We ran DFT-PBEsol on La4YAl3O12 (space group P-1) (remark: doubtful) and found that its harmonic mean of the directional hole effective masses is 1.079 m₀.
We ran TASK on Al3 Cu3 Se8 Si1 (space group P$\bar{4}$) and found that its harmonic mean of the directional hole effective masses is 0.935 m₀.
When Li3 P1 S4 (space group I$\bar{4}$2m) is calculated with DFT (r2SCAN), the harmonic mean of the directional hole effective masses is 1.439 m₀.
We ran BEEF-vdW on a 2D form of Ga5 In1 S2 Te4 (space group Cm) (2L) and found that its harmonic mean of the directional hole effective masses is 1.469 m₀.